DFT results

Q: What does HSEsol+SOC give for SrHOBr (space group P63mc, hexagonal)?
A: The theoretical VBM–CBM gap is 5.54 eV.

Task: estimate the TM result for Cs2SeI4 (space group I4/mmm, tetragonal) ((001) in-plane biaxial strain of -3%).
Answer: E_strained − E_unstrained 4.893 meV atom⁻¹ and mean biaxial stress (tension positive) -0.560 GPa

Q: What does vdW-DF3-opt1 give for L12 TiAl3 (space group Pm-3m)?
A: The DOS within ~0.2 eV of EF is 0.587 states/eV per atom and the Fermi-surface average of vF is 5.194 10⁵ m/s.

Task: estimate the BEEF-vdW result for Cu2In3 (space group P-3m1) (remark: without LO-TO splitting).
Answer: highest phonon wavenumber at q = 0 (without LO–TO splitting) 142 1/cm

Q: What does RPA@r2SCAN give for Ti2WNbC4 (space group R3m, rhombohedral)?
A: The formation energy is -0.62 eV/atom.

Q: What does AFQMC give for Be4TeSe3 (space group Amm2, orthorhombic)?
A: The E_coh is 3.836 eV/atom.

Q: What does r2SCAN+D3(BJ)-ATM give for RhIrLa2 (space group Fm-3m, cubic)?
A: The DOS within ~0.2 eV of EF is 0.505 states/eV per atom.

Q: What does HISS give for Ru2NiCu (space group R-3m)?
A: The theoretical VBM–CBM gap is 0.00 eV.

Q: What does DFT (LDA) give for Sn3S2BrCl (space group Cm) (remark: doubtful: it relaxed to a cell whose proportions differ from the given one's by over 8%)?
A: The lowest zone-center optical phonon frequency (negative if imaginary) is 48.53 1/cm.

Q: What does DFT-r2SCAN give for SnSrN2 (space group I-42d, tetragonal)?
A: The formation energy is -0.49 eV/atom.

Q: What does DFT-r2SCAN give for B2AsSb (space group R3m) (+3% uniaxial strain along [1-100])?
A: The lowest zone-center optical phonon frequency (negative if imaginary) is 115.0 1/cm, the direction-averaged lattice contribution to the thermal conductivity at room temperature is 238.1 W/mK, the 300 K lattice thermal conductivity (LTC) transverse to the c axis is 270.4 W/mK, the phonon thermal conductivity along the c-axis at room temperature is 173.4 W/mK and the orientation-averaged phonon thermal conductivity at room temperature for isotopically pure material is 301.4 W/mK.

Q: What does rVV10 give for RbTaOI2Br2 (space group C2)?
A: The mean atomic volume is 31.0 Å3/atom.

Task: estimate the DFT-HSE06 result for lead pyroantimonate (space group C2/m, monoclinic).
Answer: theoretical lowest direct bandgap 2.909 eV and harmonic mean of the directional hole effective masses 2.174 m_0

Task: estimate the PET-OMAD-S (machine-learned potential) result for PdRuSi (space group F-43m, cubic).
Answer: bulk modulus K 214 GPa

Q: What does LAK give for CuY2Mg (space group P4/mmm, tetragonal) (lattice fixed to that of MgY2Ag)?
A: The theoretical VBM–CBM gap is 0.00 eV.

Q: What does r2SCAN+rVV10 give for AgSr2LiO4 (space group P4/mmm, tetragonal)?
A: The CBM effective mass is 1.01 m_0.

Task: estimate the DFT-PBEsol result for In3Al2P4Bi (space group R3m, rhombohedral).
Answer: mean atomic volume 25.5 Å3/atom

Q: What does PBEsol+D3(BJ) give for CaSbO2Cl (space group P21/m, monoclinic)?
A: The CBM effective mass is 0.74 m_0.

Q: What does vdW-DF3-opt1 give for Al7Pt (space group Fm-3m, cubic)?
A: The formation energy is -0.24 eV/atom.

Task: estimate the r2SCAN+SOC result for Ga2Au2CaSr (space group P-3m1, trigonal).
Answer: formation energy -0.75 eV/atom

Task: estimate the DFT-r2SCAN result for Bi4Sn2CdBe (space group I-4, tetragonal).
Answer: mean atomic volume 34.4 Å3/atom

Task: estimate the sX-LDA result for AlLa3O (space group Pm-3m, cubic) ([110]–[001] shear strain: +3.38%).
Answer: theoretical VBM–CBM gap 0.00 eV

Task: estimate the DFT (LDA) result for Y2SiS (space group R-3m, rhombohedral) (remark: doubtful: it includes the strain energy of another functional's geometry).
Answer: formation energy -1.51 eV/atom

Q: What does SevenNet-l3i5 (machine-learned potential) give for CuPdRbCsCl6 (space group I-4m2, tetragonal)?
A: The formation energy is -1.16 eV/atom.

Q: What does vdW-DF3-opt2 give for Ga2Na2S3Se (space group R3m, rhombohedral) (lattice fixed to that of In2Ga2S3Se)?
A: The DOS within ~0.2 eV of EF is 0.681 states/eV per atom.

Q: What does DFT-PBEsol give for ZnCdMg2S4 (space group P3m1, trigonal)?
A: The orientationally averaged refractive index in the long-wavelength limit is 2.252.

Q: What does SevenNet-l3i5 (machine-learned potential) give for SnCoCa (space group P4/nmm, tetragonal)?
A: The G_VRH is 15.86 GPa, the Hill-averaged Young's modulus is 42.86 GPa, the stiffness matrix element C11 is 86.23 GPa, the stiffness matrix element C12 is 31.25 GPa, the stiffness matrix element C13 is 32.39 GPa and the stiffness matrix element C33 is 69.09 GPa.

Q: What does r2SCAN-L give for Zr3B4 (space group Immm, orthorhombic)?
A: The mean atomic volume is 12.1 Å3/atom.

Q: What does DFT-r2SCAN give for InNi4Zr (space group F-43m, cubic)?
A: The formation energy is -0.38 eV/atom.

Task: estimate the vdW-DF3-opt1 result for SrMgO2 (space group P3121).
Answer: CBM effective mass 0.39 m_0

Q: What does r2SCAN+SOC give for NbTiSi (space group Fmmm)?
A: The DOS within ~0.2 eV of EF is 0.658 states/eV per atom.

Task: estimate the OFR2 result for RuNb3 (space group Pm-3n, cubic) (remark: doubtful).
Answer: DOS within ~0.4 eV of EF 0.717 states/eV per atom